Simulation summary

Calculations on an interstitial argon atom (Ar$_{\mathrm{i}}$) in Al$_{7}$BN$_{8}$ (No. 8) (ordered alloy) with DFT-r2SCAN yield a Bader charge of the Ar atom (defect charge 0) of -0.20 e, a Bader charge of the Ar atom (defect charge -1) of -0.16 e and a Bader charge of the Ar atom (defect charge -2) of -0.18 e.